crystal & symmetry & system & method & frequency of the lowest Γ-point optical mode (negative values denote imaginary frequencies) [cm^-1] \\
\hline
MgSiN$_2$ & R3m & biaxial ε$_∥$ = -3%, (0001) plane & PET-OMat-S+D3(BJ) (machine-learned potential) & 179.7 \\